First-principles data

| compound | space group | system | theory | remark | average electron effective mass [mₑ] |
|---|---|---|---|---|---|
| K₂InBO₄ | F4̄3m | - | MS2 | - | 0.40 |
| Pb₃Zr₂HfO₉ | Amm2 | - | PBE+U | - | 0.33 |
| ordered Sn₀.₂₅Si₀.₇₅O₂ | C2/m | - | r2SCAN meta-GGA | - | 0.39 |
| Y₂Al₂BN₅ | R3m | same cell size and shape as Sc₂Al₂BN₅ | vdW-DF-cx | - | 0.27 |
| CaNb₂O₆ | Pbcn | (001) plane strained biaxially by +1.5% | DFT-LDA | doubtful | 8.36 |
| Al₂NP | R3m | - | mBJ | - | 0.26 |
| CuGaSSe | Cc | (100) plane strained biaxially by +1.2% | AM05+U | - | 0.13 |
| CdCl2-type NiCl2 | R-3m | -2% biaxial strain in the (0001) plane | PBE+D3(BJ) | doubtful | 1.57 |
| HgGaAlO₄ | R3m | - | GGA-PBEsol | - | 0.18 |
| LaHfNO2 | Pmma | - | RPBE | - | 0.59 |
| LiSrLaHf3O9 | P3m1 | - | GGA-PBEsol | - | 1.38 |
| SrLa2SnO6 | P21/c | at 3 GPa | GGA-PBEsol | - | 0.52 |
| Ga6Al2NP7 | Pm | +1.6% biaxial strain in the (100) plane, other dimensions held | GGA-PBE | - | 0.12 |
| ordered Mg₀.₆Zn₀.₄O | C2/m | [001] axis strained uniaxially by -1.5% | GGA-PBE | - | 0.29 |
| BiSb3Se4Te2 | Pm | -1.5% biaxial strain in the (001) plane | TPSS | doubtful | 0.12 |
| Ga₂ScAlO₆ | R3̄ | - | GGA-PBEsol | - | 0.39 |